HfO2(001) (monoclinic, hydroxylated, bridging OH at 7.6 nm⁻²), surface O atom (bonded to 2 Hf, and to Hf of the adsorbate; 0.1 Å below the adsorbate-free surface's top heavy atom; O-Hf 2.05 to 2.15 Å, O-adsorbate Hf 2.03 Å; one of 2 alike) beside the adsorbed product of the step O-H* + O-Hf(NMe2)3* → (O)2Hf(NMe2)2* + HNMe2 (earlier: Hf(NMe2)4 binds at O-H and loses NMe2 as HNMe2), coverage 0.95 per nm²
functional: r2SCAN on r2SCAN+rVV10 geometries
remark: the product may have lower forms
atoms-in-molecules (AIM) charge on O in the ground state: -1.27 e
O Bader charge (core-hole state, incl. hole charge): -0.78 e
highest minus lowest initial-state O 1s core-level shift (CLS) among like atoms: 0.12 eV

otherwise Cl-covered Ge(001)-2×1, reaction SbH3(g) → SbH2* + H* (dissociative adsorption) at the two atoms of one dimer (bare Ge and bare Ge), 2.56 nm² cell
functional: transition-state theory on HSE06-D3(BJ)//r2SCAN+rVV10
remark: r2SCAN+rVV10 missed its lab check on barriers
log k (base 10, s⁻¹) referenced to the adsorbed state, T = 300 °C: 6.3
log k (base 10, s⁻¹) referenced to the adsorbed state, T = 400 °C: 7.3
log k (base 10, s⁻¹) referenced to the adsorbed state, T = 500 °C: 8.0

4H-silicon carbide, B_C–Cl_C pair, 4H polytype, charge -1, spin 1/2, on the hexagonal site of C and the quasi-cubic site of C, about C1 symmetry, nucleus: Si with 4 C at 1.89 to 1.90 Å and 1 Si at 2.65 Å, 2.65 Å from the atom with the most spin
functional: HSE06 hybrid DFT
net unpaired spin inside the atomic Voronoi polyhedron: 0.057 electrons
s-orbital spin population in the atom's PAW sphere: 0.003 electrons
p contribution to the site's PAW-sphere spin magnetisation: 0.001 electrons
d-orbital spin population in the atom's PAW sphere: 0.014 electrons

CH3CH2CH2(ads) → CH3CHCH2(ads) + H(ads) on Al-terminated NiAl(100)
functional: RPBE//rev-vdW-DF2
remark: not checked against measurements
energy change of the surface reaction, each species adsorbed on its own: -0.16 eV

initially bare diamond(100), with symmetric dimers (2×1), after adsorbing 1.0 HF per nm², removal of one surface atom as CF(g), 1.01 nm² cell
functional: r2SCAN+rVV10
remark: not checked against measurements; an upper bound; its electronic state is in doubt; r2SCAN+rVV10's magnetism here may be an artefact
removal energy at the easiest site found, with any ligands taken from the surface: 8.30 eV

sapphire (alumina), Ga_Al–Y_Al pair, charge -1, spin 1/2, about C1 symmetry
functional: DD-PBE0 on HSE06 geometries
remark: this charge is never the stable one
integrated spin density summed over all Al sites: 0.03 electrons
integrated spin density summed over all Ga sites: 0.42 electrons
integrated spin density summed over all O sites: 0.48 electrons
integrated spin density summed over all Y sites: 0.07 electrons

non-crystalline Si3N4 with 4.3 F and 4.3 NH terminations per nm², surface Si atom (bonded to 4 N, and to O of the adsorbate; 1.6 Å below the adsorbate-free surface's top heavy atom) beside intact adsorbed EtOH, coverage 0.86 per nm²
functional: PBEsol ΔSCF on r2SCAN+rVV10 geometries
remark: its lab check passed, but had no case like this; one small patch, and a learned potential made the glass; the surface is metastable, as it has a lower form
binding energy Eb of the silicon 2p3/2 level with respect to the vacuum level of the surface without adsorbates (calibrated to one measured line): 106.97 eV
silicon 2p3/2 core-electron binding energy shift (ΔCEBE) from the same level in the substrate: 0.11 eV

amorphous In-Ga-Zn-O (In:Ga:Zn = 3:2:1), O atom (neighbours Ga at 1.90 Å (which has 5 O), Zn at 1.93 Å (4 O), Zn at 1.97 Å (5 O), In at 2.64 Å (5 O); 2.66 Å from the defect) at an O vacancy (charge +2; the missing O was bonded to 2 In, 1 Ga and 1 Zn; nearest metals In at 2.4 Å, In at 2.5 Å, Ga at 2.6 Å, Zn at 2.9 Å and Zn at 3.0 Å), 1 eV broadening, energy scale calibrated to ZnO's measured peak
functional: r2SCAN with half a core hole
remark: not checked against measurements; a learned potential made the glass
O K-edge XAS peak cross-section (1st of 2 peaks): 1.48 Mb
O K-edge absorption cross section at the 2nd of 2 peaks: 0.79 Mb

Pca2₁ Hf0.5Zr0.5O2 with 12.5% Y on cation sites and 6.25% F on anion sites, stress-free, one quasi-random Hf14Zr14Y4O60F4 cell, single domain, axis 1 the long one and 3 along the polarization as counted from fluorite
functional: r2SCAN+rVV10
remark: not checked against measurements
piezoelectric charge constant d33: -2.3 pm/V
piezoelectric charge constant d31: -2.2 pm/V
piezoelectric charge constant d32: -2.1 pm/V
piezoelectric charge constant d15: -2.3 pm/V
piezoelectric charge constant d24: 7.5 pm/V
d33,f with in-plane substrate clamping, along c: -3.67 pm/V

SiO2(101) (α-cristobalite, 4.9 single silanols/nm²), band of the symmetric Hf-O stretch of O bonded to C and Hf (mixed with the O-C stretch of CH3 bonded to O; one mode per cell) at the reacting site before the step O-Hf(OMe)3* + H2O → O-Hf(OH)(OMe)2* + MeOH (earlier: Hf(OMe)4 monomer binds at O-H and loses OMe as MeOH), 1.6 nm² cell
functional: DFT (PBEsol)
remark: not checked against measurements; less sure, as it couples to atoms that were held; rough, from few k-points
sum of the two in-plane components of the infrared intensity per cell: 11 km/mol

adsorbed cyclo[CH(SiI3)CHCHCHCH] → adsorbed cyclopentadienyl + adsorbed SiI3 on NiSi(010), Ni/Si-terminated, axes b < a < c
functional: harmonic transition-state theory on RPBE//rev-vdW-DF2
log10 k_fwd (s⁻¹) at 200 °C: 1.8
log10 k_fwd (s⁻¹) at 300 °C: 3.8
log10 k_fwd (s⁻¹) at 400 °C: 5.3
log10 of the fraction of gas-phase collisions with the surface that lead to reaction at 300 °C: -11.0

amorphous In-Ga-Zn-O (In:Ga:Zn = 1:3:2), In atom (bonded to 5 O and 1 H; to 5 O without the defect; 2.29 Å from the defect) at interstitial H (charge -1; as H on metal; nearest metals In at 1.8 Å, In at 2.3 Å, Ga at 2.4 Å, Ga at 2.7 Å and Ga at 3.1 Å)
functional: r2SCAN meta-GGA
remark: such values missed their lab check, which had only other elements; a learned potential made the glass; usually not the lowest form at this charge; includes a lasting rearrangement of the glass
¹¹⁵In nuclear quadrupole coupling constant (C_Q): 218 MHz
quadrupole asymmetry parameter η: 0.81